r2SCAN run on Mo3Al (space group Pm-3n), free-standing 0.6 nm diameter [111] nanowire, 16 atoms per repeat, as Al4Mo12 finished: broken-bond fraction of the ideal bulk-truncated structure (bulk bonds ≤ 3.32 Å) = 47 %, fraction of undercoordinated atoms in the ideal bulk-cut structure = 100 %
r2SCAN run on NbAs (space group I41md), free-standing 0.44 nm diameter [100] nanowire, 3 atoms per repeat, as NbAs2 finished: broken-bond fraction of the ideal bulk-truncated structure (bulk bonds ≤ 3.16 Å) = 56 %, fraction of undercoordinated atoms in the ideal bulk-cut structure = 100 %
r2SCAN run on gold (Au) (space group Fm-3m), isolated [100] wire in vacuum, 1.56 nm in diameter,, 45 atoms per unit cell finished: broken-bond fraction of the ideal bulk-truncated structure (bulk bonds ≤ 3.5 Å) = 19 %, fraction of undercoordinated atoms in the ideal bulk-cut structure = 53 %
r2SCAN run on moly disilicide (MoSi2) (space group I4/mmm), isolated [001] wire in vacuum, 0.77 nm in diameter,, 27 atoms/cell, cell formula Mo9Si18 finished: broken-bond fraction of the ideal bulk-truncated structure (bulk bonds ≤ 3.13 Å) = 27 %, fraction of undercoordinated atoms in the ideal bulk-cut structure = 89 %